First-principles data

Crystal & Symmetry & Case & Theory & Remark & E$_{vac}$ − E$_{CBM}$ [eV] \\
\hline
hexagonal diamond Si & - & (10$\bar{1}$1) slab, 13.2 Å film, hydrogen-capped & PBEsol & - & 3.89 \\
In2Al3PAs4 & Cm & (010) surface, 8.2 Å film & TM & - & 4.07 \\
Sc$_{2}$AlNbO$_{7}$ & Cm, No. 8 & (0 1 0) slab, 13.3 Å film & LDA & - & 2.72 \\
RbHg$_{2}$InTe$_{4}$ & I222, No. 23 & (0 1 0) slab, 8.8 Å film & rev-vdW-DF2 & - & 3.72 \\
HBiSe$_{2}$O$_{6}$ & Cc, No. 9 & free-standing 2D crystal, 3 layers & HSEsol+SOC & doubtful & 2.84 \\
LiMnF4 & P21/c & (010) surface, 9.3 Å film & HSEsol & - & 5.18 \\
NaLiSeO$_{4}$ & I$\bar{4}$, No. 82 & (1 0 0) slab, 10.5 Å film & HSE06 & - & 2.78 \\
Sc$_{2}$S$_{2}$Te & Immm, No. 71 & (0 1 0) slab, 5.1 Å film & r2SCAN & - & 3.86 \\
YHSe$_{2}$ & - & neutral Se monovacancy (4-fold site) in a sheet, 32-atom cell & LDA & - & 4.42 \\
CsRbH$_{2}$Cl$_{4}$ & I422, No. 97 & (1 0 0) slab, 7.2 Å film & r2SCAN & - & 1.24 \\
Na2ThAg2Se4 & C2/m & (001) surface, 13.9 Å film & r2SCAN & - & 2.31 \\
ordered Zr$_{0.5}$Ti$_{0.5}$Se$_{2}$ & C2/m, No. 12 & free-standing 2D crystal, 2 layers & mBEEF & - & 5.61 \\